DFT results

HCl-adsorbed bixbyite In2O3(111) (0.6 HCl/nm², initially bare), reaction HCl(g) → HCl(surface, split or whole), surface area of 1.78 nm² per cell by RPA@PBEsol//r2SCAN+rVV10 (remark: not checked against measurements) => avg. reaction energy, zero to current coverage -2.48 eV
previously adsorbate-free (100) face of MgO loaded with 2.8 HCl per square nanometer, reaction HCl(g) → HCl(surface, split or whole), surface area of 1.41 nm² per cell by r2SCAN+rVV10 (remark: not checked against measurements; a rebuilt layer, which a real surface needn't reach) => avg. reaction energy, zero to current coverage -1.44 eV, mean ΔE_rxn from 0.7 nm⁻² up to this coverage -1.47 eV